formula  system  method  remark  change in ionisation energy from the bare film (from the bulk band edge, mean of both faces) [eV]
freestanding ZrO2 membrane with (-101) faces and 8 cation layers, derived from the monoclinic P21/c polymorph  NH3 adsorbed on both faces, 3 per 35 Å² on each  one-shot HSE06 on r2SCAN+rVV10 orbitals and geometries  not checked against measurements; sensitive to the arrangement of H  -2.33